First-principles data

Q: What does DFT-r2SCAN give for a neutral missing Pd atom in SrPdTe in P6_3/mmc (24-atom supercell, referenced to the pure elements)?
A: The defect formation energy is 0.00 eV.

Q: What does DFT-PBEsol give for a neutral Ni antisite on the Cr site in L12 CrNi3 (supercell of 32 atoms, under chromium-rich conditions)?
A: The defect formation energy is 0.01 eV.

Q: What does DFT-PBEsol give for a neutral La antisite on the Co site in La2CoCuO6 in R-3 (40-atom supercell, referenced to the pure elements)?
A: The defect formation energy is -1.33 eV.

Task: estimate the DFT-r2SCAN result for a neutral C interstitial defect in Mg2Ag3In in Cmmm (36-atom supercell, referenced to the pure elements).
Answer: defect formation energy 3.37 eV

Q: What does PET-MAD-S 1.6 (machine-learned potential) give for a neutral missing N atom (site 1 of 3) in Ti8C3N5 in P-1 (32-atom supercell, referenced to the pure elements)?
A: The defect formation energy is 3.02 eV.

Task: estimate the MACE-MPA-0 (machine-learned potential) result for a neutral Y antisite on the Sr site in SrYGa in P4/nmm (24-atom supercell, referenced to the pure elements).
Answer: defect formation energy 0.30 eV

Q: What does DFT-HSE06 give for a neutral Ti vacancy (13-fold site) in Ti4FeZn in P4/mmm (24-atom cell, from the pure elements) (remark: doubtful: it includes the strain energy of another functional's geometry)?
A: The defect formation energy is 4.15 eV.

Task: estimate the rSCAN result for a neutral Pt vacancy (site 4 of 4) in Ti2Pt9In in P4/mmm (24-atom cell, from the pure elements) (remark: doubtful: it includes the strain energy of another functional's geometry).
Answer: defect formation energy 1.49 eV

Task: estimate the DFT-r2SCAN result for a neutral Ga vacancy in URuGa in P31m (27-atom cell, from the pure elements) (remark: doubtful: it includes the strain energy of another functional's geometry).
Answer: defect formation energy 2.54 eV

Q: What does DFT-HSE06 give for a neutral missing Se atom (site 2 of 4) in Mg2Cd3SSe4 in Cm (30-atom supercell, referenced to the pure elements) (remark: doubtful: it includes the strain energy of another functional's geometry)?
A: The defect formation energy is 3.01 eV.

Task: estimate the vdW-DF3-opt2 result for a neutral Na antisite on the Ag site (site 2 of 2) in NaAg2SbBr6 in R3 (30-atom supercell, referenced to the pure elements) (remark: doubtful: it includes the strain energy of another functional's geometry).
Answer: defect formation energy -2.62 eV

Q: What does optPBE-vdW give for a neutral Ti-on-Cr antisite in TiTaCr4 in F-43m (24-atom cell, from the pure elements) (remark: doubtful: it includes the strain energy of another functional's geometry)?
A: The defect formation energy is 0.41 eV.

Q: What does DFT (LDA) give for a neutral missing Zn atom (site 3 of 7) in MgZn7S7Te in P1 (32-atom supercell, referenced to the pure elements) (remark: doubtful: it includes the strain energy of another functional's geometry)?
A: The defect formation energy is 2.41 eV.

Q: What does DFT-HSE06 give for a neutral La antisite on the Ba site in BaLa2O4 in Cmcm (28-atom supercell, referenced to the pure elements) (remark: doubtful: it includes the strain energy of another functional's geometry)?
A: The defect formation energy is 0.02 eV.

Q: What does MS-PBEl give for a neutral B vacancy in Ni2B in Fm-3m (24-atom cell, B-rich)?
A: The defect formation energy is 2.46 eV.

Task: estimate the DFT-HSE06 result for a neutral Pt vacancy in Rh3PtGa2 in P2/m (24-atom cell, from the pure elements) (remark: doubtful: it includes the strain energy of another functional's geometry).
Answer: defect formation energy 1.95 eV

Q: What does DFT-PBEsol give for a neutral missing Rb atom (site 2 of 2) in Rb2LaBiSe4 in P2/m (32-atom supercell, referenced to the pure elements)?
A: The defect formation energy is 3.35 eV.

Q: What does DFT-HSE06 give for a neutral N interstitial in Ga7AlN5P3 in Pm (32-atom cell, from the pure elements) (remark: doubtful: it includes the strain energy of another functional's geometry)?
A: The defect formation energy is 2.53 eV.

Q: What does SevenNet-0 (machine-learned potential) give for a neutral H interstitial defect in ScCoZn in P31m (27-atom supercell, referenced to the pure elements) (remark: doubtful: it relaxed to a cell whose proportions differ from the given one's by over 8%)?
A: The defect formation energy is -0.54 eV.

Q: What does MACE-MPA-0 (machine-learned potential) give for a neutral missing Si atom (site 2 of 3) in La2Au3AgSi4 in P-4m2 (30-atom supercell, referenced to the pure elements)?
A: The defect formation energy is 0.30 eV.

Q: What does TM give for a neutral missing Cs atom in Cs2TiSb2 in Ibam (30-atom supercell, referenced to the pure elements) (remark: doubtful: it includes the strain energy of another functional's geometry)?
A: The defect formation energy is 2.03 eV.

Q: What does r²SCAN+D3(BJ) give for a neutral S antisite on the W site (next to 6 S) in WSTe in P-6m2 (24-atom supercell, referenced to the pure elements)?
A: The defect formation energy is 4.80 eV.

Task: estimate the DFT-HSE06 result for a neutral Li interstitial defect in BeHgZn2Te4 in I-4 (32-atom supercell, referenced to the pure elements) (remark: doubtful: it includes the strain energy of another functional's geometry).
Answer: defect formation energy 0.54 eV

Q: What does SCAN give for a neutral Al antisite on the Ti site (next to 2 Al and 10 Ti) in Ti7Al in Fm-3m (supercell of 32 atoms, under titanium-rich conditions) (remark: doubtful: it includes the strain energy of another functional's geometry)?
A: The defect formation energy is -0.25 eV.

Task: estimate the DFT-PBEsol result for a neutral missing O atom in Rb2Cd2OSe2 in C2/m (28-atom supercell, referenced to the pure elements).
Answer: defect formation energy 2.69 eV

Task: estimate the DFT-r2SCAN result for a neutral In antisite on the Sc site in Sc2In3 in P4/m (supercell of 30 atoms, under scandium-rich conditions).
Answer: defect formation energy 2.25 eV

Task: estimate the DFT-HSE06 result for a neutral missing Sr atom in Sr2IrPdO6 in P-1 (30-atom supercell, referenced to the pure elements) (remark: doubtful: it includes the strain energy of another functional's geometry).
Answer: defect formation energy 8.66 eV

Task: estimate the DFT-r2SCAN result for a neutral Sn antisite on the Bi site in PbBi2SnO6 in R-3 (40-atom supercell, referenced to the pure elements) (remark: doubtful: the cells may differ in a second way, such as a distortion that only some of them made, so their differences needn't come from the stated change).
Answer: defect formation energy -0.07 eV

Q: What does DFT-r2SCAN give for a neutral Mo vacancy in NbW3MoC5 in P3m1 (40-atom cell, from the pure elements)?
A: The defect formation energy is 5.95 eV.

Task: estimate the rVV10 result for a neutral Sc antisite on the Sb site (site 3 of 3) in ScSb3Se6 in P1 (30-atom supercell, referenced to the pure elements).
Answer: defect formation energy -3.43 eV

Task: estimate the PET-OMat-S (machine-learned potential) result for a neutral missing As atom (site 2 of 3) in Zr2CuAs4 in P-4m2 (28-atom supercell, referenced to the pure elements).
Answer: defect formation energy 0.31 eV

Q: What does MACE-MPA-0 (machine-learned potential) give for a neutral missing N atom (site 2 of 4) in Ba2NbN3 in C2/c (24-atom supercell, referenced to the pure elements)?
A: The defect formation energy is 3.12 eV.